Computed values

- amorphous SiO2 surface model (OH coverage = 4.1 nm⁻²), band of the bend of OH bonded to Hf and Si (the lower in wavenumber of 2 such; one mode per cell) at the reacting site after the step (O)2HfCl2* + H2O → (O)2HfCl(OH)* + HCl (earlier: HfCl4 binds at O-H and loses Cl as HCl, then the grafted group loses Cl as HCl to another O-H), 1.5 nm² surface cell: GGA-PBEsol (remark: not checked against measurements; one small patch, and a learned potential made the glass; the product may have lower forms; less sure, as it couples to atoms that were held) absolute IR intensity A per cell (E-field perpendicular to the surface) 8.7 km/mol